Simulation summary

We ran HSE06+D3(BJ) on ZrCl2I2 [P2/c] and found that its computed widest DOS gap near the Fermi level EF is 3.046 eV and its computed highest occupied to lowest unoccupied eigenvalue gap is 3.046 eV.
We ran MACE-MPA-0 (machine-learned potential) on Al_B in tetragonal diiron boride (1 in 8) and found that its substitutional energy is 1.92 eV.
When Ti2Ru [I4/mmm] is calculated with PBEsol, the cell volume per atom is 14.8 A^3/atom.
We ran HSE06 on Ag substituting for In in PdAu4In2 [Cmmm] (1 in 8) and found that its substitutional energy is 0.66 eV.
When Si_Ga (site 1 of 6) in monoclinic Ga2NP [Cm, No. 8] (1 in 12) is calculated with PBEsol, the density of states N(E) averaged over approximately EF ± 0.4 eV is 0.115 states/eV per atom.
We ran PET-OMAD-S (machine-learned potential) on V_Sb× in tetragonal Sr2PtNSb [P4/mmm, No. 123] (30-atom cell, from the pure elements) and found that its formation energy E_f is 1.23 eV.
We ran PBEsol on the (10-10) facet of hexagonal HfCu2Al [P63/mmc, No. 194] (10.8 Å film) and found that its density of states N(E) averaged over approximately EF ± 0.2 eV is 0.520 states/eV per atom.
When the (10-10) facet of hexagonal ZrTaAlC [P63mc, No. 186] (13.7 Å film) is calculated with PBEsol, the work function Φ is 3.95 eV.
When V_Ca× in rhombohedral CaScS2 [R-3m, No. 166] (28-atom cell, from the pure elements) is calculated with PBEsol, the formation energy E_f is 1.95 eV.
When the (100) facet of monoclinic Pd2Au2Ag3 [C2/m, No. 12] (8.8 Å film) is calculated with vdW-DF-C09 (remark: doubtful: it includes the strain energy of another functional's geometry), the surface energy σ is 1.90 J/m2.
We ran r2SCAN on V_Ge× (site 7 of 10) in monoclinic Ge5Si2 [Cm, No. 8] (42-atom cell) and found that its average nearest-neighbor outward relaxation at the defect site is -0.216 Å and its largest displacement magnitude among host-lattice atoms is 0.276 Å.
We ran r2SCAN on the (0001) facet of rhombohedral Ca2Mg4Zn [R-3m, No. 166] (7.4 Å film) and found that its surface energy σ is 0.69 J/m2.
We ran HSE06 on Si substituting for Al (12-fold site) in Ti2Co3Al3 [P4mm] (1 in 12) and found that its substitutional energy is -0.27 eV.
When orthorhombic CaNi2O5 [Pmmn, No. 59] is calculated with PET-OMat-S (machine-learned potential), the cell volume per atom is 13.6 A^3/atom.
When P_B× (site 1 of 4) in trigonal B4P3As [P3m1, No. 156] (32-atom cell, from the pure elements) is calculated with mBEEF (remark: doubtful), the formation energy E_f is 3.64 eV.
We ran PBEsol on tetragonal Ce2Pd2In [P4/mbm, No. 127] and found that its density of states N(E) averaged over approximately EF ± 0.4 eV is 3.574 states/eV per atom, its spin polarization around the Fermi energy is 10.20 % and its highest spin magnetic moment among all atomic sites is 0.108 μ_B.
When monoclinic Hg2Zn3Se3Te2 [Cm, No. 8] is calculated with PBEsol, the cell volume per atom is 26.9 A^3/atom.
We ran r2SCAN+SOC on the (110) facet of cubic ZrIr2Zn [Fm-3m, No. 225] (8.9 Å film) and found that its surface energy σ is 2.07 J/m2.
When Ti_Sc (site 2 of 2) in rhombohedral Sc2CdSnO6 [R3, No. 146] (1 in 8) is calculated with mBEEF (remark: doubtful: it includes the strain energy of another functional's geometry), the substitutional energy is 2.44 eV.
We ran PBEsol on Ge substituting for Sn (4-fold site) in SrMg2Sn2 [Cmme] (1 in 12) and found that its lattice parameter a is 6.673 Å, its b lattice parameter is 6.699 Å, its c lattice constant is 12.08 Å, its average distance from the dopant site to its 4 nearest neighbors is 2.757 Å and its volume change per atom is -1.181 %.
We ran mBEEF on triclinic Ag4Al7 [P1, No. 1] and found that its density of states N(E) averaged over approximately EF ± 0.4 eV is 0.297 states/eV per atom.
We ran HSE06 on the (100) facet of tetragonal YbFe4Ge2 [P42/mnm, No. 136] (3.5 Å film) and found that its net spin moment is 1.53 Bohr magnetons per atom.
We ran r2SCAN+rVV10 on the (100) facet of tetragonal SrNiGa3 [I4mm, No. 107] (6.4 Å film) and found that its density of states N(E) averaged over approximately EF ± 0.2 eV is 0.622 states/eV per atom.
We ran PBEsol on the (10-10) facet of hexagonal Sc2S [P63/mmc, No. 194] (14.8 Å film) and found that its work function Φ is 3.02 eV.